crystal & space group & case & method & remark & result \\
\hline
silver mercury selenide Ag3HgSe2 & R32, no. 155 & - & SevenNet-l3i5 (machine-learned potential) & doubtful: it relaxed to a cell whose proportions differ from the given one's by over 8% & single-crystal elastic constant C44 1.32 GPa; ν_VRH 0.455 \\
Ta-Co-Cu compound Ta3Co2Cu3 & P-62m, no. 189 & - & EAM (force field) & - & single-crystal elastic constant C44 97.78 GPa; ν_VRH 0.348; longitudinal wave velocity of the polycrystalline aggregate 4.355 km s⁻¹; transverse sound velocity v_t of the polycrystalline aggregate 2.101 km s⁻¹; Θ_D (elastic) 290.5 K \\
calcium nickel oxide CaNiO & P4_2/mmc, no. 131 & - & DFT-LDA & - & single-crystal elastic constant C44 40.36 GPa; ν_VRH 0.296; longitudinal wave velocity of the polycrystalline aggregate 6.397 km s⁻¹; transverse sound velocity v_t of the polycrystalline aggregate 3.445 km s⁻¹; Θ_D (elastic) 479.3 K \\
bismuth gallium chloride BiGaCl6 & R-3, no. 148 & - & PET-OMat-S+D3(BJ) (machine-learned potential) & - & single-crystal elastic constant C44 26.26 GPa; ν_VRH 0.253; longitudinal wave velocity of the polycrystalline aggregate 3.639 km s⁻¹; transverse sound velocity v_t of the polycrystalline aggregate 2.093 km s⁻¹; Θ_D (elastic) 237.8 K \\
Ru-Ni-Al compound RuNi3Al4 & P4/mmm, no. 123 & - & PET-OMat-S (machine-learned potential) & - & single-crystal elastic constant C44 121.4 GPa; ν_VRH 0.275; longitudinal wave velocity of the polycrystalline aggregate 6.675 km s⁻¹; transverse sound velocity v_t of the polycrystalline aggregate 3.718 km s⁻¹; Θ_D (elastic) 532.0 K \\
magnesium indium nitride Mg3InN3 & P6_3/mmc, no. 194 & - & PET-OMat-S (machine-learned potential) & - & single-crystal elastic constant C44 20.98 GPa; ν_VRH 0.337 \\
hafnium chromium aluminum carbide HfCr2AlC2 & P6_3/mmc, no. 194 & - & PET-OMat-S (machine-learned potential) & - & single-crystal elastic constant C44 120.5 GPa; ν_VRH 0.209; longitudinal wave velocity of the polycrystalline aggregate 6.227 km s⁻¹; transverse sound velocity v_t of the polycrystalline aggregate 3.778 km s⁻¹; Θ_D (elastic) 543.7 K \\
Ti-Ru-Al compound Ti4Ru5Al & P4/mmm, no. 123 & - & PET-OMat-S (machine-learned potential) & - & single-crystal elastic constant C44 84.99 GPa; ν_VRH 0.280; longitudinal wave velocity of the polycrystalline aggregate 6.409 km s⁻¹; transverse sound velocity v_t of the polycrystalline aggregate 3.541 km s⁻¹; Θ_D (elastic) 482.6 K \\
Ga4HgAs4Se & R3m, no. 160 & - & PET-MAD-S 1.6+D3(BJ) (machine-learned potential) & - & single-crystal elastic constant C44 30.47 GPa; ν_VRH 0.263; longitudinal wave velocity of the polycrystalline aggregate 4.240 km s⁻¹; transverse sound velocity v_t of the polycrystalline aggregate 2.403 km s⁻¹; Θ_D (elastic) 277.5 K \\
Ti-W-Mo-Al compound TiW2Mo4Al & R-3m, no. 166 & 50% unlike-species pairs, R-3m ordering & EAM (force field) & - & single-crystal elastic constant C44 88.59 GPa; highest Γ-point phonon frequency of the simulation cell 282.9 cm^-1; total energy with respect to the R-3m configuration with 100% unlike-atom pairs -46.27 meV atom⁻¹; ν_VRH 0.299; longitudinal wave velocity of the polycrystalline aggregate 5.588 km s⁻¹; transverse sound velocity v_t of the polycrystalline aggregate 2.990 km s⁻¹ \\
In2SeS & P-3m1, no. 164 & - & PET-OMAD-S+D3(BJ) (machine-learned potential) & - & single-crystal elastic constant C44 14.58 GPa; ν_VRH 0.289 \\
Ti-W compound Ti7W6 & R-3m, no. 166 & - & SevenNet-l3i5 (machine-learned potential) & - & single-crystal elastic constant C44 16.29 GPa; ν_VRH 0.408; longitudinal wave velocity of the polycrystalline aggregate 4.435 km s⁻¹; transverse sound velocity v_t of the polycrystalline aggregate 1.744 km s⁻¹; Θ_D (elastic) 226.8 K \\
Mg-Pd-Pt compound MgPd4Pt4 & I4/mmm, no. 139 & - & PET-OMat-S (machine-learned potential) & - & single-crystal elastic constant C44 67.63 GPa; ν_VRH 0.357; longitudinal wave velocity of the polycrystalline aggregate 4.176 km s⁻¹; transverse sound velocity v_t of the polycrystalline aggregate 1.969 km s⁻¹; Θ_D (elastic) 264.8 K \\
NaPuCO5 & P63/mmc & - & GGA-PBEsol & - & single-crystal elastic constant C44 11.34 GPa; maximum site-projected spin moment 2.360 μB; ν_VRH 0.268; longitudinal wave velocity of the polycrystalline aggregate 3.619 km s⁻¹; transverse sound velocity v_t of the polycrystalline aggregate 2.038 km s⁻¹; Θ_D (elastic) 289.6 K \\
InCd2SbO6 & R3, no. 146 & - & MACE-MPA-0 (machine-learned potential) & - & single-crystal elastic constant C44 55.70 GPa; ν_VRH 0.318; longitudinal wave velocity of the polycrystalline aggregate 5.558 km s⁻¹; transverse sound velocity v_t of the polycrystalline aggregate 2.874 km s⁻¹; Θ_D (elastic) 407.3 K \\
magnesium iron boride MgFe2B2 & I4/mmm, no. 139 & - & r²SCAN & not the ground state; doubtful & single-crystal elastic constant C44 100.3 GPa; ν_VRH 0.299 \\